Computed values

Task: estimate the HISS result for Fe2CoB2 (P4/mbm).
Answer: total magnetic moment per atom 1.33 μ_B/atom

Task: estimate the PBEsol+SOC result for NiPt4Fe5 (P4/mmm).
Answer: total magnetic moment per atom 1.62 μ_B/atom